Simulation summary

DFT (LDA) gives a (001)-cut slab of InCuNa<sub>2</sub>P<sub>2</sub> (roughly 7 Å in thickness, outermost Na sites occupied by Li) an electron affinity of 2.83 eV.
DFT-HSE06 gives Al<sub>2</sub>GaSb<sub>3</sub>(11-20) (P3m1, #156) (film 6.5 angstroms in thickness) an electron affinity of 4.62 eV.
PBEsol+D3 gives BaNCSCl(010) (P2<sub>1</sub>/m, #11) (film 7.0 angstroms in thickness) an electron affinity of 1.64 eV.
DFT-PBE gives orthorhombic BaI<sub>2</sub>(001) (Pnma, #62) (film 21.7 angstroms in thickness) an electron affinity of 2.29 eV.